Computed values

interstitial H atom in the vicinity of the a-HfO2/a-In2O3 interface, 3.4 Å from interface 1 in a-HfO2, bonded to 1 O for q = +1 and to 2 Hf for q = -1 by HISS (remark: one site in one model; one charge is only metastable; not converged with the cell's size; its depth differs with its charge; the same calculation in HSE06 missed its lab check) → +1/-1 trap level above the valence band edge of amorphous In2O3 3.72 eV